## KRuO4 (I41/a, No. 88), Sr_K defect, 1 in 4
PBEsol results
average DOS within approximately ±0.4 eV of the Fermi level: 0.533 states/eV per atom
electron spin polarization in an energy window around EF: 46.46 %
net μ_spin per cell: 4.975 μ_B
maximum local spin moment: 0.527 μ_B

## Pu2Ir3Rh3B4 (P6/mmm, No. 191)
BEEF-vdW results
average DOS within approximately ±0.4 eV of the Fermi level: 0.936 states/eV per atom
electron spin polarization in an energy window around EF: 70.49 %
maximum local spin moment: 5.396 μ_B

## β-Ti3Au
rev-vdW-DF2 results
average DOS within approximately ±0.4 eV of the Fermi level: 1.112 states/eV per atom

## Al2PAs (R-3m), Sb substituting for As, 12.5% Sb
r2SCAN results
average DOS within approximately ±0.4 eV of the Fermi level: 0.278 states/eV per atom

## ordered Ba0.25Ca0.75Pd2 (P3m1, No. 156), neutral Ca_Pd defect (site 1 of 4), 36-atom cell
r²SCAN+SOC results
average DOS within approximately ±0.4 eV of the Fermi level: 0.361 states/eV per atom

## CoPt3 (Pm-3m, No. 221)
r2SCAN results
average DOS within approximately ±0.4 eV of the Fermi level: 0.784 states/eV per atom
electron spin polarization in an energy window around EF: -20.13 %
maximum local spin moment: 2.221 μ_B
lab value: ordered moment = 1.64 μB (Cu3Au type, for Co, atomically ordered)

## In3Sn (P4/mmm, No. 123), Ga_Sn defect, 1 in 8
PBEsol results
remark: doubtful
average DOS within approximately ±0.4 eV of the Fermi level: 0.458 states/eV per atom

## ordered SrRhGe0.5Si0.5 (P4mm, No. 99), neutral v_Sr defect (next to 4 Rh and 4 Si), 24-atom cell
vdW-DF3-opt2 results
average DOS within approximately ±0.4 eV of the Fermi level: 0.554 states/eV per atom

## HfSnS2Te2 (P3m1)
HSE06+D3(BJ) results
average DOS within approximately ±0.4 eV of the Fermi level: 0.123 states/eV per atom

## MgYAl4 (P-3m1, No. 164)
GAM results
average DOS within approximately ±0.4 eV of the Fermi level: 0.465 states/eV per atom

## L10 AuCu
HSE06 results
average DOS within approximately ±0.4 eV of the Fermi level: 0.229 states/eV per atom

## YCoSn (Pnma, No. 62), Al_Co defect, 1 in 8
r2SCAN results
average DOS within approximately ±0.4 eV of the Fermi level: 0.788 states/eV per atom

## rock salt HfC (Fm-3m, No. 225), F_C defect, 12.5% F
r2SCAN results
average DOS within approximately ±0.4 eV of the Fermi level: 0.219 states/eV per atom

## ZrNb2N3 (R32, No. 155), neutral v_Nb defect (site 1 of 2), 48-atom cell
AM05 results
average DOS within approximately ±0.4 eV of the Fermi level: 0.363 states/eV per atom

## Rh5PtAl6 (C2/m, No. 12), Ge_Al defect (next to 6 Al, 2 Pt and 6 Rh), 1 in 18
optB88-vdW results
average DOS within approximately ±0.4 eV of the Fermi level: 0.323 states/eV per atom

## AgAl (P-3, No. 147), neutral Ag_Al defect, 36-atom cell
EV93 results
average DOS within approximately ±0.4 eV of the Fermi level: 0.240 states/eV per atom